Computed values

PBE run on monoclinic Mn2PBr (Cm) finished: near-Fermi-level density of states (DOS, window half-width ≈ 0.4 eV) = 0.394 states/eV per atom, maximum spin magnetic moment on a single atom = 3.644 μ_B
PBE run on trigonal tantalum chromium carbide (Ta3Cr3C4) (P3m1) finished: near-Fermi-level density of states (DOS, window half-width ≈ 0.4 eV) = 0.638 states/eV per atom, spin polarization ratio near the Fermi energy = 21.25 %, maximum spin magnetic moment on a single atom = 1.553 μ_B